- S-site Pt in free-standing 2H-MoS2 single layer: dielectric-dependent range-separated hybrid r2SCAN (remark: such values missed their lab check) transition level above valence band (0/-1) 2.51 eV, transition level below conduction band (0/-1) 0.24 eV, transition level relative to the vacuum level (0/-1) -4.15 eV
- c-boron nitride, interstitial Ni (Ni_i): G0W0 from r2SCAN + r2SCAN relaxation energies (remark: a lower state may be missing; less sure for a partly filled d or f shell; a charge may not be stable; the host's gap may be too narrow; not converged with the cell's size; not checked against measurements) transition level above valence band (0/-2) 6.11 eV